We ran ωB97M-V//ωB97X-D3(BJ) on gaseous B(NH2)3 (name: triaminoborane) and found that its vertical ionization energy is 9.11 eV. We ran r2SCAN-D4//ωB97X-D3(BJ) on gaseous Cl2O (name: dichlorine monoxide) (remark: not checked against measurements) and found that its vertical ionization energy is 10.51 eV, its E(neutral) − E(anion) with both at the neutral equilibrium geometry is 1.32 eV, its adiabatic EA (large bond elongation in the anion) is 2.86 eV and its anion vertical detachment energy (anion greatly stretched) is 3.88 eV.